| formula | symmetry | case | functional | bulk modulus K [GPa] | measured |
|---|---|---|---|---|---|
| ReSi | P2_13 | - | PET-OMAD-S (machine-learned potential) | 244 | - |
| ordered In0.5Ga0.5N | P-4m2 | -2% biaxial strain in the (110) plane | DFT-PBEsol | 170 | - |
| ordered Ta0.75Nb0.25C | P4/mmm | - | DFT-r2SCAN | 333 | - |
| delta-Al3Ni2 | - | - | DFT-PBEsol | 143 | - |
| Al2NiRu | P4/mmm | - | PET-OMat-S (machine-learned potential) | 170 | - |
| GeSi3 | R3m | - | DFT-PBEsol | 88 | - |
| cassiterite (O2Sn) | - | -1.5% biaxial strain in the (001) plane | DFT-PBEsol | 212 | unstrained O2Sn (P42/mnm): bulk modulus = 212.3 GPa (adiabatic) |
| antifluorite Cl6K2Pt | - | - | DFT-r2SCAN | 18 | - |
| CMoN2Ta2 | Amm2 | - | DFT-r2SCAN | 321 | - |
| L21 InPd2Y | - | - | DFT-PBEsol | 119 | - |
| antifluorite Mg2Si | - | -0.8% uniaxial strain along [111] | DFT-PBEsol | 57 | unstrained Mg2Si (Fm-3m): bulk modulus = 57 GPa |
| CVW | Pmn2_1 | - | DFT-PBEsol | 306 | - |
| L21 GaNi2Ti | - | - | DFT (LDA) | 205 | - |
| NaS2Y | R-3m | - | DFT-PBEsol | 49 | - |
| ordered In0.5Al0.5N | R3m | - | DFT-PBEsol | 162 | - |
| ordered Ga0.5Al0.5As | P-4m2 | on the lattice of GaAlP2 | DFT-PBEsol | 115 | - |